formula, system, method, remark, lowest-energy charge state with the Fermi level at the GaN valence band edge [e], equilibrium charge state with EF at the conduction band edge of GaN [e]
C-on-Ga substitution close to the Al2O3/GaN(0001) heterointerface, "1.3 Å from the Al2O3/Ga-face GaN(0001) interface (interface 1), on the GaN side", TASK, one site in one model; shallow levels aren't counted; includes a wider rearrangement of the stack, 1, -3